compound; space group; system; theory; remark; result; lab value
Sn3S5Se; P31m; +1.5% biaxial strain in the (0001) plane, other dimensions held; LDA; -; theoretical band gap 1.0 eV; -
Ti4InSiN2; P-6m2; -; PBEsol; -; "C33 288.6 GPa; C44 124.4 GPa; Hill-averaged Poisson ratio 0.259; v_L (polycrystal) 7.217 km/s; aggregate shear-wave velocity V_S 4.113 km/s; elastic Debye temperature θ_D 578.3 K"; -
InGa3AsBi3; Amm2; +1% equibiaxial strain in (001), other strain components zero; PBEsol; -; "E(ε) − E(0) 1.861 meV atom⁻¹; average in-plane stress (σ_xx + σ_yy)/2 (tensile > 0) 0.914 GPa"; -
rhombohedral Al4C3; -; +3.38% shear, axes [1-100] and [0001]; M08-HX; -; theoretical band gap 4.5 eV; unstrained Al4C3 (R-3m): band gap 3.0 eV (approximate value)
ordered Sc0.2Ga0.8N; I-4m2; -; MACE-MPA-0 (machine-learned potential); -; formation energy per atom -0.7 eV atom⁻¹; -
TiSiC2; P3m1; 9 GPa; HSE06; -; theoretical smallest valence-to-conduction band gap at the same k-point 1.661 eV; -
ScTi5; P-62m; -; PET-OMAD-S (machine-learned potential); -; "C44 37.66 GPa; Hill-averaged Poisson ratio 0.304; v_L (polycrystal) 5.688 km/s; aggregate shear-wave velocity V_S 3.018 km/s; elastic Debye temperature θ_D 385.4 K"; -
NaK3ZrSe4; P-43m; -; LDA+SOC; -; conduction-band effective mass 0.86 m0; -
Cu2CdSnS2Te2; Fmm2; 0.5 GPa; r²SCAN; -; volume per atom 25 Å^3/atom; -
RbZn2AlS4; I-42m; -; vdW-DF-cx; -; conduction-band effective mass 0.19 m0; -
NaLiSe; P42/mmc; -; r²SCAN; -; volume per atom 22 Å^3/atom; -
Hg5ZnSe2Te4; P3m1; -; Stillinger-Weber (force field); -; "C44 14.27 GPa; Hill-averaged Poisson ratio 0.344; v_L (polycrystal) 2.972 km/s; aggregate shear-wave velocity V_S 1.451 km/s; elastic Debye temperature θ_D 154.7 K"; -
La2Au3Cu; Pmm2; -; optB86b-vdW; doubtful: it includes the strain energy of another functional's geometry; formation energy per atom -0.7 eV atom⁻¹; -
MgScCu4; F-43m; +2% strain applied along the [111] axis; LDA; -; theoretical band gap 0.0 eV; -
ZrIrCuIn; F-43m; -; PBEsol; -; volume per atom 17 Å^3/atom; -
Pd3S2; R32; -; r²SCAN-L; -; volume per atom 18 Å^3/atom; -
La2Ni8SiGe; Immm; -; LDA; doubtful: it includes the strain energy of another functional's geometry; formation energy per atom -0.5 eV atom⁻¹; -
SrGa2S4; I422; -; r²SCAN; -; formation energy per atom -1.4 eV atom⁻¹; -
In4Ga3P3As4; R3m; +1.5% strain applied along the [0001] axis; r²SCAN; without LO-TO splitting; highest-frequency Γ mode without LO–TO splitting 354 cm^-1; -
Na2ScPS4; P2/m; -; r²SCAN; -; volume per atom 19 Å^3/atom; -
Pt3S2Se2Te2; Cm; -; HSE06; -; DOS within ~0.4 eV of E_F 0.197 states/eV per atom; -
Hf2N2S; Immm; -1.2% uniaxial strain along [010]; sX-LDA; -; theoretical band gap 2.7 eV; -
beta-Co2As2O7; -; 10 GPa; HSE06; -; lowest zone-centre optic mode frequency (negative when imaginary) -345.6 cm^-1; -
Ba2IrO4; I4/mmm; -1.5% strain applied along the [110] axis; TM; -; volume per atom 15 Å^3/atom; -